Simulation summary

According to RPBE//r2SCAN+rVV10, the etch step (*Si)2Si(OH)2 + HF(g) → (*Si)SiF(OH)2 + *SiH (HF breaking the Si-Si back bond; once the site has reacted with 1 H2O) on Si(100)-(2×1):H with one H on each dimer atom (1.18 nm² cell) (remark: r2SCAN+rVV10 missed its lab check on barriers) has an intrinsic activation energy (relative to the adsorbed reactant) of 1.48 eV, a relative energy of the transition state, with the separated reactants as zero of 1.41 eV and a backward reaction barrier of 2.18 eV.
According to r2SCAN+rVV10, the reaction O-H* + SiMe2(nBu)(NMe2) → O-SiMe2(nBu)* + HNMe2 (SiMe2(nBu)(NMe2) = butyl(dimethylamino)dimethylsilane) on methylated amorphous SiO2 with 2.8 × 10¹⁴ Si-CH3/cm² and 1.4 × 10¹⁴ OH/cm² (SiOCH model) (1.45 nm² cell) (remark: this method missed its lab check on barriers; one patch of a glass that a learned potential made; the slab may have a lower form) has an Ea from the adsorbed state of 0.58 eV and a transition-state level, with the zero of energy at the separated reactants of -0.46 eV.
According to ωB97M-V//r2SCAN+rVV10, the reaction Ge-H* + SiH2Cl2 → Ge-SiH2Cl* + HCl on Si0.5Ge0.5(100)-(2×1), with one H on each dimer atom (1.22 nm² cell) (remark: r2SCAN+rVV10 missed its lab check on barriers; one random arrangement of the alloy) has an Ea from the adsorbed state of 1.93 eV and a transition-state level, with the zero of energy at the separated reactants of 1.55 eV.
According to rev-vdW-DF2//r2SCAN+rVV10, the etch step (*N)2SiF2 + HF(g) + H2O(g) → (*N)SiF3 + *NH + H2O(g) (HF breaking the Si-N back bond, with H2O as the proton's relay; once the site has reacted with 1 HF) on amorphous Si3N4 with 4.3 NH2 and 4.3 NH per nm² (at the Si that starts bonded to F at 1.59, F at 1.61, N at 1.73 and N at 1.75 Å, whose 1.73 Å bond breaks, 1.16 nm² cell) (remark: r2SCAN+rVV10 missed its lab check on barriers; its edge-sharing tetrahedra may be unusually reactive; one patch of a glass that a learned potential made; one site of one small amorphous model; the surface is metastable, as it has a lower form) has an energy barrier from the adsorbed reactants to the transition state of 1.25 eV, a transition-state energy minus the sum of the isolated reactant energies of 0.18 eV and a transition-state energy relative to the adsorbed products of 0.76 eV.